Formula & Symmetry & System & Functional & Remark & Result \\
\hline
Ti$_{2}$WRu & P4/mmm, tetragonal & Pd at the Ru position, with 10% palladium & hybrid DFT (HSE06) & - & density of states within about 0.4 eV of the Fermi level 0.588 states/eV per atom \\
A15 Ta$_{3}$Au & - & Na at the Au position, 1 out of 8 & hybrid DFT (HSE06) & doubtful: it includes the strain energy of another functional's geometry & substitution energy 4.12 eV \\
AuCu$_{2}$Sn$_{3}$(10-10) & P-3m1, trigonal & t$_{film}$ = 7.3 Å & PET-MAD-S 1.6 (machine-learned potential) & - & surface energy 0.81 J/m² \\
In$_{3}$Ga$_{2}$As$_{4}$Sb(010) & Cm, monoclinic & t$_{film}$ = 4.2 Å & hybrid DFT (HSE06) & - & calculated smallest direct gap 2.240 eV \\